crystal & symmetry & system & theory & remark & result \\
\hline
Cu & Fm$\bar{3}$m & Al_Cu–Co_Cu defect pair, supercell size: 108 sites & PBEsol on rescaled r2SCAN geometries & the same calculation in r2SCAN missed its lab check on indium's pairs in Cu and Ag & E$_{bind}$ for the most energetically favourable geometry found (positive if bound) 0.142 eV \\
Ir thermal ALD on Ir(100) with IrF$_{6}$ as the precursor and CH$_{3}$OH as the co-reactant & - & doses: 10 Pa for 2 s then 100 Pa for 10 s, with 5 s purges & a mean-field microkinetic model on optB88-vdW//rev-vdW-DF2 (worse than guessing on published processes) & this model missed its lab check; saturation is unsure, as dense layers rebuild the surface; no growth of Ir; that may be false, as this functional puts deposition too far uphill & net areal density of Ir atoms added per cycle at 100 °C 0.00 atoms/nm²; net areal density of Ir atoms added per cycle at 200 °C 0.00 atoms/nm² \\